H_O (one H on an O site) in amorphous In-Ga-Zn oxide with In:Ga:Zn = 2:1:2
functional: r²SCAN
remark: a learned potential made the glass; not checked against measurements; in r2SCAN it would probably ionise first at some sites
standard deviation over sites of the lowest single-hop barrier, charge +1, from H on metal to a hydroxyl: 0.23 eV

interstitial oxygen in amorphous indium gallium zinc oxide (In:Ga:Zn = 1:3:6)
functional: DD-PBE0
remark: a learned potential made the glass; not checked against measurements; it may sooner change its charge at most sites; a lower hop is often missed
standard deviation over sites of the lowest single-hop barrier (charge 0, the O-O bond passes to another pair of O): 0.33 eV

low-density a-InGaZnO4 (5.24 g/cm³) with interstitial F
functional: DD-PBE0
remark: a learned potential made the glass; not checked against measurements; a lower hop is often missed; one hop doesn't show how mobile it is
σ(E_a) over sites, lowest single hop of F, q = -1: 0.51 eV

missing oxygen atom in amorphous Ga-Zn oxide with an Ga-to-Zn atomic ratio of 1:1
functional: DD-PBE0
remark: a learned potential made the glass; not checked against measurements
inter-site standard deviation of the lowest single-step vacancy migration energy, charge +2: 0.45 eV

missing oxygen atom in amorphous Sn-Zn oxide with an Sn-to-Zn atomic ratio of 1:1
functional: DD-PBE0
remark: a learned potential made the glass; not checked against measurements
inter-site standard deviation of the lowest single-step vacancy migration energy, charge +2: 0.28 eV